Relaxed structures from a DFT study of a Si vacancy near the interface of SiO2 on relaxed Si0.75Ge0.25(001)

They can include metastable forms and reference structures, such as a clean host or a free molecule. Learned potentials proposed many of the starting structures, and made any amorphous part.

A periodic cell (Ge48H8O144Si223, charge -2), relaxed in HSE06:
423
Lattice="10.9898 10.9898 0 -10.9898 10.9898 0 0.0872 0.6446 30.3031" pbc="T T T"
H -8.252 8.333 0.05
H 2.716 8.336 0.048
O -0.382 5.269 0.138
O -0.375 16.271 0.156
O -0.059 0.37 0.317
O -0.086 11.325 0.34
O 5.305 9.106 0.412
O -7.456 10.941 0.389
O 3.516 10.92 0.419
O -5.69 9.11 0.45
Ge 6.601 12.188 0.534
Ge 1.711 7.31 0.561
Ge -4.367 12.184 0.559
Ge 1.731 18.302 0.567
Si -4.407 6.26 0.748
Si -6.297 15.688 0.731
Si 4.696 15.706 0.713
Si 0.971 1.536 0.831
Si -1.128 10.169 0.849
Si 9.878 10.194 0.782
Si 0.955 12.492 0.818
Si -4.417 17.247 0.757
Si -1.487 4.364 0.905
Si -1.482 15.361 0.915
Si -5.204 8.223 1.747
Si 5.767 8.232 1.73
Si -8.24 11.387 1.797
Si 2.732 11.38 1.817
Si 2.87 5.692 1.901
Si 5.587 13.891 1.931
Si 2.884 16.681 1.906
Si 0.11 19.488 1.934
Si 0.113 8.48 1.966
Si 8.207 11.197 2.042
Si -5.388 13.887 1.954
Si -2.782 11.197 2.09
Si -0.155 2.969 2.188
Si -0.142 13.953 2.174
Si -2.776 5.654 2.277
Si -2.777 16.649 2.284
Si -6.767 7.097 3.241
Si 4.202 7.112 3.233
Si -9.442 9.827 3.233
Si 1.446 4.328 3.28
Si -1.305 7.138 3.348
Si -4.033 9.654 3.296
Si 6.951 9.666 3.269
Si 1.546 9.819 3.255
Si -6.842 12.595 3.272
Si 4.142 12.603 3.268
Si 1.458 15.311 3.274
Si -1.3 18.143 3.333
Si -1.467 1.559 3.474
Si -4.063 4.145 3.46
Si -1.444 12.553 3.489
Si -4.054 15.14 3.48
Si -8.117 8.456 4.634
Ge -5.476 11.1 4.609
Ge 5.511 11.111 4.601
Si 2.802 2.963 4.667
Ge -5.47 5.639 4.691
Ge 0.058 5.691 4.687
Ge 5.506 5.657 4.676
Si 2.864 8.459 4.66
Si 8.339 8.456 4.73
Ge -10.921 11.139 4.658
Ge 0.079 11.131 4.68
Si 2.81 13.954 4.677
Ge 0.066 16.684 4.668
Si -2.646 8.441 4.753
Si -2.719 2.91 4.883
Si -2.699 13.898 4.892
Ge 1.436 1.581 6.075
Si -1.314 4.316 6.128
Si 4.134 4.3 6.091
Ge -4.028 7.024 6.103
Ge 1.466 7.097 6.079
Si -6.816 9.771 6.072
Si -1.29 9.781 6.126
Si 4.171 9.792 6.081
Si 9.687 9.797 6.108
Ge -4.103 12.469 6.134
Ge 6.871 12.484 6.138
Ge 1.456 12.563 6.088
Si -1.289 15.306 6.124
Si 4.147 15.277 6.112
Ge -4.039 18.034 6.08
Ge 1.487 18.084 6.055
Si -5.446 8.419 7.448
Si 5.548 8.445 7.442
Si -8.173 11.14 7.431
Si 0.045 2.95 7.468
Si -2.656 5.661 7.52
Si 2.806 5.676 7.464
Si 0.067 8.435 7.505
Si -2.66 11.13 7.489
Si 2.831 11.155 7.477
Si 8.319 11.152 7.483
Si -5.48 13.915 7.452
Si 0.07 13.934 7.473
Si 5.505 13.904 7.501
Si -2.662 16.656 7.472
Si 2.816 16.664 7.463
Si 0.077 19.431 7.45
Si -1.323 1.576 8.816
Si -4.047 4.264 8.829
Si 1.426 4.305 8.803
Si -6.818 7.057 8.813
Si 4.174 7.072 8.789
Si -4.042 9.749 8.8
Si -9.53 9.784 8.815
Si 1.47 9.783 8.848
Si 6.933 9.792 8.804
Si -6.847 12.537 8.781
Si -1.305 12.549 8.807
Si -4.044 15.256 8.786
Si 1.466 15.277 8.809
Si -1.298 18.061 8.782
Si -1.306 7.067 8.868
Si 4.151 12.536 8.873
Ge -5.458 11.135 10.143
Si -8.197 13.916 10.116
Ge -5.436 16.661 10.146
Si -2.638 19.463 10.106
Si -2.662 2.931 10.203
Si -2.688 8.444 10.207
Si 2.855 8.421 10.211
Ge -10.917 11.178 10.194
Ge 0.073 11.174 10.219
Si -2.665 13.908 10.156
Si 2.808 13.939 10.215
Ge 0.042 16.632 10.157
Ge 5.528 16.634 10.2
Si 2.81 19.399 10.195
Ge 0.079 5.662 10.252
Ge 5.549 11.131 10.256
Ge -4.039 12.526 11.542
Si -6.853 15.247 11.47
Si -1.314 15.244 11.549
Ge -3.981 18.097 11.483
Si -1.338 20.792 11.544
Si -1.33 4.281 11.614
Ge -4.066 7.065 11.605
Si -6.83 9.78 11.562
Si -1.324 9.786 11.584
Ge -9.528 12.617 11.612
Ge 6.97 12.573 11.636
Si 4.169 15.252 11.621
Ge 1.436 17.992 11.6
Ge 1.525 7.051 11.671
Si 4.182 9.716 11.666
Ge 1.473 12.577 11.66
Si -5.459 13.954 12.819
Si -2.675 16.643 12.835
Si -8.136 11.18 12.935
Si -0.027 19.383 12.883
Si 0.081 3.011 13.026
Si 2.919 5.558 13
Si -2.69 5.658 12.964
Si -5.516 8.418 12.969
Si 0.036 8.436 12.951
Si 5.687 8.404 12.983
Si -2.684 11.157 12.959
Si 2.863 11.155 13.009
Si 8.366 11.164 12.98
Si 0.004 13.946 13.013
Si 5.547 13.931 13.018
Si 2.772 16.555 13.013
Si -4.336 15.572 14.094
Si 1.369 20.776 14.131
Ge 4.842 6.464 14.181
Si 1.308 9.896 14.247
Si -6.74 12.616 14.249
Si -1.315 7.017 14.289
Si -4.053 9.738 14.266
Si 6.988 9.836 14.339
Si 9.683 12.622 14.323
Si -1.534 12.72 14.325
Si -1.359 17.96 14.259
Si 4.052 18.036 14.31
Si 1.475 4.351 14.439
Si 4.351 12.435 14.38
Si 6.894 15.372 14.352
Si 1.444 15.169 14.454
Si -2.711 8.362 15.63
Ge -5.342 11.193 15.622
Ge -0.135 11.262 15.626
Si -2.977 14.197 15.562
Si -2.693 19.348 15.621
Si 2.624 19.428 15.574
Ge 0.071 22.133 15.623
Si -2.637 3.073 15.651
Si 2.816 13.614 15.721
Si -8.118 13.888 15.708
Ge 0.188 5.928 15.835
Ge 0.043 16.69 15.767
Ge 5.421 16.742 15.762
Ge 5.565 10.93 15.933
Ge 2.822 9.249 16.028
Si 4.761 6.492 16.521
Ge -7.284 10.211 16.693
Si -1.003 9.404 16.839
Si 1.966 11.494 16.757
Si -8.99 11.904 16.805
Si -0.913 20.321 16.844
Si 7.164 12.533 16.906
Si 0.841 18.669 16.944
Si 0.912 8.013 17.038
Si -3.998 12.647 16.99
Si 4.157 15.109 17.006
Ge -1.156 4.277 17.136
Si -4.164 7.213 17.097
Ge -1.394 15.187 17.09
Si 6.809 7.415 17.239
Si -6.864 15.315 17.175
H 3.681 7.189 17.259
H -0.481 14.032 17.52
H -0.163 3.211 17.63
O 8.4 12.02 17.929
O -2.774 12.094 17.97
O -3.503 6.119 18.095
O -4.748 8.38 18.12
O 3.232 15.954 18.122
O -3.521 17.219 18.138
H -7.082 9.86 18.159
Si 5.52 13.58 18.173
O 6.508 8.645 18.28
Si -5.6 13.701 18.28
O 3.037 4.762 18.355
O -1.431 9.862 18.378
O 2.016 11.426 18.434
O -1.319 20.764 18.391
O -9.246 11.827 18.459
O 4.414 12.452 18.636
O 1.107 18.509 18.587
O 1.014 7.666 18.686
O -6.844 12.73 18.718
Si -2.275 5.457 18.907
Si -2.324 16.452 18.892
Si -2.312 11.008 19.075
Si 8.88 11.013 19.076
O 2.176 13.81 19.228
Si 2.957 12.404 19.304
Si 2.325 15.386 19.333
O 0.843 16.007 19.282
O -1.234 17.54 19.428
O 0.725 5.154 19.497
O -1.332 6.661 19.481
Si -8.239 12.547 19.499
Si -4.619 9.031 19.592
O -3.675 10.336 19.646
O 6.086 14.14 19.593
Si 0.366 17.514 19.622
Si 2.161 4.462 19.653
Si 0.266 6.692 19.718
O -4.892 14.11 19.683
Si 6.533 9.25 19.758
O 1.972 2.901 19.905
O 7.549 10.492 19.85
O -6.088 9.473 20.146
O -2.932 4.733 20.216
O 5.034 9.691 20.223
O 9.858 11.73 20.178
O -2.966 15.769 20.229
O -1.427 11.693 20.27
O -4.04 7.951 20.67
Si -4.39 15.201 20.734
Si 6.612 15.171 20.682
O 7.027 8.133 20.846
O 2.968 15.737 20.773
O 5.508 16.346 20.846
O 3.695 18.255 20.85
O 3.863 7.438 20.898
O -7.848 11.836 20.886
O 3.156 12.062 20.87
O -5.517 16.351 20.857
O 2.865 5.031 20.985
O 0.769 17.825 21.154
O 0.634 7.056 21.252
Si 4.093 5.939 21.444
Si -6.863 8.733 21.362
Si 4.218 8.929 21.401
Si 4.047 16.763 21.36
Si -0.748 11.328 21.698
Si 10.3 11.326 21.678
O 2.869 9.688 21.837
O 0.85 11.516 21.848
O -8.145 9.528 21.922
O -1.11 20.772 21.859
O -1.013 9.761 21.956
Si 2.431 11.24 22.041
O -10.104 11.402 22.031
Si -8.527 11.093 22.134
O -4.195 14.449 22.144
O 6.764 14.386 22.082
Si -4.273 7.95 22.271
Si 6.731 8.111 22.435
O -5.761 8.539 22.554
O 5.263 8.777 22.66
Si 0.424 17.632 22.709
Si 0.398 6.712 22.799
O 9.505 12.206 22.77
O -4.089 6.476 22.88
O -1.466 12.172 22.872
O -3.211 8.884 23.016
O 3.953 16.741 22.974
O -4.174 17.582 22.956
O -0.875 18.507 23.039
O -0.108 5.208 23.135
O 4.075 5.931 23.058
O -0.09 16.162 23.145
Si -1.622 8.964 23.203
Si -1.545 19.942 23.157
O -0.849 7.578 23.32
O 7.839 8.939 23.258
O 2.946 11.647 23.524
O -7.933 11.551 23.568
Si 6.367 14.051 23.6
O 1.726 17.979 23.615
O 1.744 6.993 23.658
O 5.047 13.147 23.712
O -5.972 13.235 23.737
Si -4.611 14.082 23.651
Si 9.108 12.852 24.187
O 7.546 13.182 24.247
Si 3.069 17.294 24.211
Si 3.089 6.338 24.269
Si -1.909 12.866 24.255
O -3.489 13.12 24.272
O -1.02 3.187 24.401
Si -0.956 4.781 24.447
Si -3.961 5.835 24.355
O -1.138 14.247 24.406
O 6.179 15.447 24.41
Si -3.967 16.897 24.405
O -4.74 15.475 24.473
Si -0.98 15.827 24.455
O -0.988 20.531 24.521
O -2.419 5.446 24.568
O -1.426 9.654 24.613
Si -7.015 12.373 24.613
Si 3.931 12.376 24.578
O -2.398 16.588 24.562
O 2.787 5.012 25.125
O 3.892 18.372 25.093
O 3.837 7.402 25.227
O 2.746 16.046 25.167
O -4.518 6.919 25.433
O 9.383 11.885 25.443
O -7.932 13.424 25.424
O 3.062 13.469 25.376
O 6.443 6.943 25.515
O -1.565 12.015 25.578
O -6.289 11.44 25.735
O 4.596 11.404 25.708
O -0.171 5.209 25.786
O -0.179 16.218 25.795
Si -0.881 21.49 25.773
Si -1.023 10.533 25.854
O 0.589 10.536 25.997
O 0.7 21.702 26.007
Si -5.867 7.509 26.142
Si 3.17 3.856 26.166
Si 5.097 7.521 26.237
Si 3.154 14.861 26.164
O -5.763 9.05 26.633
O 5.198 9.064 26.712
O -6.38 15.067 26.866
O 4.594 15.069 26.864
Si -6.467 10.46 27.026
Si 4.446 10.466 27.032
O -1.544 20.819 27.091
O -1.67 9.903 27.196
O 2.863 10.24 27.276
O -8.052 10.266 27.277
O 2.169 3.879 27.407
Si -0.417 5.123 27.368
Si 1.376 10.815 27.382
Si -9.525 10.869 27.415
O 2.151 14.827 27.4
Si -0.423 16.121 27.377
O 4.877 17.601 27.466
O 4.869 6.606 27.551
O -1.911 5.631 27.733
O 1.277 12.386 27.675
O -1.912 16.643 27.744
O -9.592 12.415 27.811
O -0.263 3.597 27.938
O -0.291 14.591 27.935
O 0.667 6.129 28.046
Si -5.85 16.067 28.018
Si 5.138 16.088 27.989
O -4.283 15.699 28.148
O 6.7 15.707 28.131
O 0.675 17.107 28.06
Si 1.148 13.888 28.213
Si 1.192 2.946 28.259
O -5.896 11.049 28.444
O 5.008 11.096 28.436
O 0.588 10.018 28.546
Si -0.902 20.523 28.542
O 0.657 20.994 28.515
Si -0.968 9.537 28.6
Si -3.043 5.426 28.86
O -0.909 7.975 28.939
Si -3.041 16.421 28.872
O -0.875 18.977 28.947
Si 0.298 6.974 29.382
O 4.435 15.956 29.44
Si 0.319 17.961 29.393
O -3.607 6.805 29.534
O -6.55 15.895 29.467
O -3.61 17.797 29.547
H -3.555 13.365 29.636
H 7.393 13.37 29.6
O 9.274 10.331 29.681
O 1.548 3.031 29.823
O -1.769 10.279 29.78
O 1.537 13.915 29.771
O -2.434 4.473 30.037
O -2.422 15.469 30.043
Si -5.901 11.201 30.087
Si 5.059 11.207 30.079
